First-principles data

Crystal  Case  Method  Remark  ΔE_a,app (covered − clean), with gas-phase reference states [eV]
reaction CoCp2* → Co(cyclo[CCHCHCHCH])(Cp)* + H* on Co/Si-terminated CoSi(100) precovered with 6.4 Cl per nm²  surface cell area 1.56 nm²  optB88-vdW//rev-vdW-DF2  the same calculation in rev-vdW-DF2 missed its lab check on clean surfaces' barriers; it binds differently on the clean surface  -0.37